Calculated properties

MgZnSn2O6 (R3) by HSE06@PBE -> calculated band gap Eg 3.5 eV
ZnSiN2 (R-3m), (0001) biaxial strain, ε = -2% by HSE06@PBE -> calculated band gap Eg 3.7 eV
SbNbC2, free-standing 2D crystal, uniaxial strain of -1.2% in the sheet plane, transverse to the shortest primitive vector by DFT-PBE -> calculated band gap Eg 0.7 eV
Ca3Zr2O7 (I4/mmm) by DFT-PBE -> calculated band gap Eg 3.1 eV
CdHgTe2 (P-4m2) by hybrid DFT (HSE06) -> calculated band gap Eg 0.6 eV
HfTaMoC3 (P-3m1), [11-20] axis strained uniaxially by -1.5% by WC -> calculated band gap Eg 0.0 eV
TiNbSiGe (Pmmm) by WC -> calculated band gap Eg 0.0 eV
InAlPSb (P3m1) by DFT-PBEsol (remark: doubtful: the gap is so narrow that the bands may be crossed or inverted) -> calculated band gap Eg 0.0 eV